r2SCAN meta-GGA gives La4PdZn [P4/mcc] an EFG Vzz (La) of 10.6 ×10²¹ V/m², a lanthanum electric field gradient (EFG) asymmetry parameter of 0.78, an unsigned quadrupole coupling constant (QCC) of La of 52.9 MHz and a highest zero-field quadrupole resonance frequency of the La nuclei of 10.6 MHz.
r2SCAN meta-GGA predicts that magnesium manganite [I41/amd] has a θCW of -268 K. When MgMn2O4 (spinel) is measured, the Curie-Weiss temperature is -500 K.